Formula; Symmetry; Method; Position of the reflectivity dip [nm]; Minimum reflectance of the dip [%]
Sc4P3; R-3m; DFT-r2SCAN; 610; 26
FeMn5V4; P4/mmm; DFT-r2SCAN; 610; 46